Q: What does HSE give for Li_i in alpha-quartz SiO2 (remark: a lower state may be missing; the host's gap may be too narrow; this method missed its lab check)?
A: The transition level above valence band (+1/0) is 7.44 eV and the transition level below conduction band (+1/0) is 0.38 eV.

Task: estimate the r2SCAN on HSE06 geometries result for Co_Hf in monoclinic HfO2 (charge +1, spin 1, about C1 symmetry, nucleus: Co with 6 O at 1.83 to 2.06 Å, part of the defect and with the most spin) (remark: a lower, rearranged state exists; the ground state is unsure).
Answer: net spin on the atom (in its Voronoi cell) 1.034 electrons

Q: What does ωB97M-V/SMD//B3LYP-D4 give for the fourth intermediate in the aqueous cleavage of the Si-N bond of Si(NH2)3-NHSiH3 (a cluster model of silicon nitride) by water (helped by NH4⁺) (3 further explicit waters, etchant at 1 mol/L, associative path; at this point: adduct)?
A: The Si-N Wiberg bond order (bond to the leaving group) is 0.52, the intrinsic atomic orbital charge on the central Si is 1.72 e, the intrinsic atomic orbital charge on the leaving N is -0.98 e and the Si-O Wiberg bond order (new bond) is 0.96.

Q: What does rev-vdW-DF2 give for the Mo(110) surface reaction step MoO2Br2(s) + AlH2(s) → AlH2Br(s) + MoO2Br(s), with (s) denoting an adsorbed surface species (remark: this method puts whole depositions too far uphill)?
A: The reaction energy (each species adsorbed separately) is 0.21 eV.

Task: estimate the scalar-relativistic r2SCAN result for an isolated neutral Kr–Cs atom pair (lowest electronic state found, unrestricted calculation).
Answer: expectation value of S² (0.7 Å apart) 0.75, expectation value of S² (0.8 Å apart) 0.75, expectation value of S² (0.9 Å apart) 0.75, expectation value of S² (1 Å apart) 0.75, expectation value of S² (1.1 Å apart) 3.76 and expectation value of S² (1.2 Å apart) 3.76

Task: estimate the HSE06 on r2SCAN geometries result for an In atom (bonded to 4 O; to 5 O without the defect; 3.29 Å from the defect) at interstitial H (charge -1; as H on metal; nearest metals Zn at 1.6 Å, Zn at 1.7 Å, In at 3.2 Å, In at 3.2 Å and Ga at 3.3 Å) in amorphous InGaZnO4 (remark: such values missed their lab check, which had only other elements; a learned potential made the glass; usually not the lowest form at this charge).
Answer: quadrupole coupling C_Q of ¹¹⁵In 123 MHz

Q: What does r2SCAN+rVV10 give for atomic Cl adsorbed on bare bixbyite In2O3(111) (surface coverage 0.56 /nm²)?
A: The net Bader charge on the adsorbate is -0.67 e, the vacuum level shift on adsorption is 0.17 eV and the magnitude of the adsorbate's Hirshfeld spin moment is 0.00 μB.

Q: What does a collision-limit estimate on ωB97M-V//PBE0-D3(BJ) give for the gas-phase reaction AuMe3(PMe3) → AuMe3 + PMe3 (remark: not checked against measurements)?
A: The log10 of an upper bound on the high-pressure rate constant in s⁻¹ (200 °C) is -0.3, the log10 of an upper bound on the high-pressure rate constant in s⁻¹ (300 °C) is 3.0 and the log10 of an upper bound on the high-pressure rate constant in s⁻¹ (400 °C) is 5.3.

Task: estimate the harmonic transition-state theory on optB88-vdW//rev-vdW-DF2 result for the reaction Ru(EtCp)2* → Ru(cyclo[C(CHCH3)CHCHCHCH])(EtCp)* + H* on Al-terminated RuAl(100) (remark: the same calculation in rev-vdW-DF2 missed its lab check on barriers; a bond is so stretched that an adsorbate may be little more than its pieces).
Answer: log10 of the backward rate constant in s⁻¹ (300 °C, per site at unit coverages) -7.9

Q: What does LC-ωPBE-D3(BJ)/SMD//B3LYP-D4 with no outer waters give for the aqueous conversion of [Ru(HO2)(OH)3(H2O)2] (octahedral, triplet, ligand bound by 1 O, protonated at O) to [Ru(HO2)(OH)3(H2O)] (trigonal bipyramidal, singlet, ligand bound by 1 O, protonated at O) (balanced by liquid water; ligand, in any protonation state: peroxide) (remark: not checked against measurements)?
A: The standard Gibbs energy change at 25 °C is 6.6 kJ/mol.

Task: estimate the r2SCAN+rVV10 result for SiH2(NMe2)2 adsorbed on bare NiAl(110) (coverage 1.08 per nm², intact).
Answer: shortest bond from adsorbate Si to surface Ni 2.27 Å, shortest bond from adsorbate N to surface Al 2.16 Å, shortest bond from adsorbate H to surface Ni 1.54 Å, largest change in Si-H bond length on adsorption 0.217 Å, largest change in Si-N bond length on adsorption 0.111 Å and largest change in C-N bond length on adsorption 0.029 Å

Task: estimate the HSE06 on r2SCAN+rVV10 geometries result for w-GaN:Sc with Sc at 25% of cation sites ((0001) thin film, -2% epitaxial strain, one Ga36Sc12N48 SQS supercell, lowest unconstrained path found for ferroelectric switching of 48 f.u.) (remark: not checked against measurements).
Answer: switching barrier 93.1 meV per formula unit

Q: What does RPBE on rescaled rev-vdW-DF2 geometries give for Hf in place of one Ta atom 4.6 Å below the Ta(110) surface (remark: the same calculation in rev-vdW-DF2 missed its lab check on pure metals)?
A: The substitution energy (Hf taken from solid Hf, Ta returned to solid Ta) is 0.41 eV.

Task: estimate the ωB97M-V//PBE0-D3(BJ) result for the gas-phase reaction NCl → N + Cl (remark: not checked against measurements; unsure, as CCSD(T) disagrees).
Answer: bond dissociation enthalpy at 298 K 277.6 kJ/mol, Gibbs energy of reaction at 298 K and 1 bar 249 kJ/mol, Gibbs energy of reaction at 500 K and 1 bar 230 kJ/mol and Gibbs energy of reaction at 700 K and 1 bar 209 kJ/mol

Q: What does r²SCAN give for a Zn atom (bonded to 5 O; to 6 O without the defect; 2.43 Å from the defect) at an O vacancy (charge +2; the missing O was bonded to 2 In and 2 Zn; nearest metals In at 2.0 Å, Zn at 2.4 Å, In at 2.7 Å, Zn at 2.8 Å and In at 3.4 Å) in amorphous In-Ga-Zn oxide (In:Ga:Zn = 4:1:1) (remark: such values missed their lab check; a learned potential made the glass; includes a lasting rearrangement of the glass)?
A: The quadrupole coupling C_Q of ⁶⁷Zn is 20.6 MHz and the field-gradient asymmetry η is 0.66.

Task: estimate the ωB97M-V/SMD//B3LYP-D4 result for the second transition state in the aqueous cleavage of the Si-F bond of Si(OH)3-F by water (3 further explicit waters, in pure water, associative path; at this point: Si-F breaks).
Answer: Si-F Wiberg bond order (bond to the leaving group) 0.21, intrinsic atomic orbital charge on the central Si 1.92 e and intrinsic atomic orbital charge on the leaving F -0.65 e

Q: What does optB88-vdW//rev-vdW-DF2 give for MoOCl4* → MoOCl3* + Cl* on the Si-terminated tetragonal MoSi2(112) surface (remark: the same calculation in rev-vdW-DF2 missed its lab check; the surface itself rearranges; the barrier may be too low, as DFT didn't follow the whole path; it probably has a faster way to split)?
A: The activation barrier from the adsorbed reactant is 0.18 eV and the energy of the transition state relative to the gas-phase reactant is -2.79 eV.

Task: estimate the PBE0-D3(BJ)/SMD//B3LYP-D4 result for aqueous-phase splitting of the Ga(OH)2(H2O)-OIn(OH)2(H2O) cluster at its Ga-O linkage by H3PO4 (model for IGZO, ITO and other In, Ga, Zn or Sn oxides) (3 additional explicit H₂O, etchant at 1 mol L⁻¹, path starting with binding of the new group at the metal center) (remark: this method missed its lab check; the change with temperature is unreliable; the metal has fewer neighbors than in many solids, so may react far more easily than its film; the metal may hold too few waters; ωB97M-V's barriers on metals are below measured ones; forms with a further bridge, which can be much lower, were left out).
Answer: log10 of the Eyring rate per bond in s⁻¹ (80 °C, 1 mol/L of etchant) 5.2 and log10 of the Eyring rate per bond in s⁻¹ (160 °C, 1 mol/L of etchant) 6.6

Q: What does LAK with a full core hole on r2SCAN geometries give for an O atom (neighbours Ga at 1.86 Å (which has 4 O), Ga at 1.94 Å (4 O), Zn at 2.17 Å (5 O), In at 2.20 Å (5 O)) in amorphous In-Ga-Zn-O (In:Ga:Zn = 1:3:2) (pristine, quenched model 2, 1 eV broadening, energies calibrated against the measured ZnO peak) (remark: such values missed their lab check; a learned potential made the glass)?
A: The onset of the O K-edge absorption (where the cross-section reaches 0.25 Mb) is 532.84 eV, the centroid of the O K-edge absorption (over 528 to 548 eV) is 538.71 eV, the peak energy of the O K-edge absorption (1st of 2 peaks) is 534.6 eV and the peak energy of the O K-edge absorption (2nd of 2 peaks) is 537.6 eV.

Task: estimate the optB88-vdW//r2SCAN+rVV10 result for the reaction [C6H6N]* + TaCl5 → Cl* + [C6H6N]TaCl4 at a full inhibitor layer of aniline (bound by aniline → C6H6N* + ½ H2; 5.4 per nm²), less one molecule per cell, on clean (111) facet of Cu (simulation cell cross-section 1.48 nm²) (remark: not checked against measurements).
Answer: reaction energy (from the separated reactants to the separated products) -0.67 eV

Task: estimate the transition-state theory on r2SCAN+rVV10 result for the reaction [S]* + HfCl4 → Cl* + [S]HfCl3* at a full inhibitor layer of butanethiol (bound by BuSH → C4H9* + S* + ½ H2; 2.7 per nm²) on clean (110) facet of W (lateral cell area 1.48 nm², under 10 Pa of gas) (remark: not checked against measurements; an unconfirmed saddle; the product can fall back, so it assumes a further step that takes 1 s; the top may be a constrained point on the way into the layer; with estimated vibrations).
Answer: log10 of the net rate per site in s⁻¹, ignoring competing reactions (150 °C) -7.3, log10 of the net rate per site in s⁻¹, ignoring competing reactions (250 °C) -8.6 and log10 of the net rate per site in s⁻¹, ignoring competing reactions (350 °C) -9.4

Task: estimate the rev-vdW-DF2//r2SCAN+rVV10 result for AlN(10-10), with one OH on each top Al and one H on each top N, after replacing 1.1 OH per nm² by F (0.93 nm² cell) (remark: the starting surface has a lower form).
Answer: shift of the vacuum level from the unmodified surface (against the potential deep in the slab) 0.23 eV

Task: estimate the PBE0-D3(BJ) result for the gas-phase reaction SiH3Cl + H2O → SiH2Cl(OH) + H2 (remark: not checked against measurements; the barrier from the reactants' complex may be much higher).
Answer: activation enthalpy at 298 K (one step, from separated reactants) 118.7 kJ/mol and activation entropy at 298 K and 1 bar (one step, from separated reactants) -138 J/(mol K)

Task: estimate the PBE0-D3(BJ)//ωB97X-D3(BJ) result for the ligand redistribution IrF6(g) + AlH(CH3)2(g) → IrHF5(g) + Al(CH3)2F(g) (remark: not checked against measurements; strong spin-orbit coupling is left out).
Answer: reaction enthalpy at 298 K -202.9 kJ/mol